First-principles data

amorphous phase of In-Ga-Zn-O with 1:4:1 cation stoichiometry, O atom (bonded to 1 In and 2 Ga; 2.63 Å from the defect) at interstitial H (charge -1; as H on metal; nearest metals In at 1.9 Å, In at 2.1 Å, Ga at 2.8 Å, In at 3.0 Å and Ga at 3.0 Å) / DFT (r2SCAN) (remark: not checked against measurements; a learned potential made the glass; usually not the lowest form at this charge; without the cell's charged background, about 0.2 eV higher per unit of positive charge; with the core hole its sign may differ) / initial-state O 1s core-level binding energy shift relative to the O average in the defect-free film: 0.04 eV / initial-state contribution to the O 1s binding energy shift, referenced to the same atom with no defect present: -0.21 eV
a-InGaZnO₄ model prepared by cooling at 3 K/ps, O atom (bonded to 3 In; 3.54 Å from the defect) at an O vacancy holding one H (charge -1; as H on metal; the missing O was bonded to 1 In, 1 Ga and 2 Zn; nearest metals Zn at 1.3 Å, Ga at 1.9 Å, Zn at 1.9 Å, In at 2.6 Å and Ga at 3.2 Å) / DFT (r2SCAN) (remark: not checked against measurements; a learned potential made the glass; it may ionize in a larger cell; metals trap two of the electrons, and in HSE06 such forms are almost never as stable as charge +1; without the cell's charged background, about 0.2 eV higher per unit of positive charge; with the core hole its sign may differ) / initial-state O 1s core-level binding energy shift relative to the O average in the defect-free film: -0.40 eV / initial-state contribution to the O 1s binding energy shift, referenced to the same atom with no defect present: 0.17 eV
indium gallium oxide (amorphous, 3 In per 1 Ga), O atom (neighbours Ga at 1.98 Å (which has 5 O), Ga at 2.03 Å (5 O), In at 2.22 Å (6 O), In at 2.24 Å (6 O)), pristine structure from quench run 7 / DFT (r2SCAN) (remark: not checked against measurements; a learned potential made the glass) / initial-state O 1s core-level binding energy shift relative to the O average in the defect-free film: 0.25 eV
indium zinc oxide (amorphous, 1 In per 1 Zn), O atom (bonded to 3 In; 3.32 Å from the defect) at an O vacancy (charge 0; the missing O was bonded to 4 In; nearest metals In at 1.4 Å, In at 2.0 Å, In at 2.4 Å, In at 2.5 Å and Zn at 3.3 Å) / DFT (r2SCAN) (remark: not checked against measurements; a learned potential made the glass; with the core hole its sign may differ) / initial-state O 1s core-level binding energy shift relative to the O average in the defect-free film: -0.08 eV / initial-state contribution to the O 1s binding energy shift, referenced to the same atom with no defect present: 0.15 eV